{"compound": "PtAg3", "space_group": "P63/mmc", "system": "started as Cmcm", "method": "DFT-PBEsol", "formation energy [eV per atom]": 0.18}
{"compound": "orthorhombic Ag2SiTe3", "space_group": "Imm2, orthorhombic", "system": "uniaxial ε_[100] = +1.5%, ε_⊥ = 0", "method": "SCAN+rVV10", "energy relative to the unstrained cell [meV/atom]": 1.482, "uniaxial stress, positive in tension [GPa]": 1.113}
{"compound": "tetragonal GaIn2Te2S", "space_group": "P4mm, tetragonal", "system": "under 3 GPa pressure", "method": "rev-vdW-DF2", "reflectance at 589 nm [%]": 40.65, "refractive index at 589 nm": 3.301, "extinction coefficient at 589 nm": 1.936, "refractive index at 193 nm": 0.897, "extinction coefficient at 193 nm": 2.127}
{"compound": "Cd2OTe", "space_group": "I-42d", "system": "+1.5% biaxial strain in the (100) plane", "method": "PET-OMAD-S (machine-learned potential)", "volume [Å³ per atom]": 23.5}
{"compound": "rhombohedral PdRuGe2Si2", "space_group": "R-3m, rhombohedral", "system": "with the lattice vectors of RuNiGe2Si2", "method": "DFT-HSE06", "density of states within about 0.2 eV of the Fermi level [states/eV per atom]": 0.285}
{"compound": "C6Cl4O2", "space_group": "P21/c", "method": "DFT (LDA)", "remark": "doubtful", "mean electron effective mass [electron masses]": 3.75}
{"compound": "cubic ordered HgS0.25Te0.75", "space_group": "P-43m, cubic", "method": "SevenNet-l3i5+D3(BJ) (machine-learned potential)", "remark": "without LO-TO splitting", "highest zone-center phonon frequency [cm⁻¹]": 212}
{"compound": "CrTi2SiC4", "space_group": "P3m1", "system": "on the lattice of WTi2SiC4", "method": "DFT-r2SCAN", "mean distance to the nearest neighbour [Å]": 1.968, "mean distance from the Cr site to its 4 nearest neighbours [Å]": 1.990}